First-principles data

We ran r2SCAN with HSE06 band edges on a Se-for-P substitution (Se(P)) in BaAu2P4 (space group No. 70) (at the chemical potential limit most favorable to the defect) (remark: further charges may be stable) and found that its energy of defect formation with the Fermi level at the gap centre is 2.05 eV.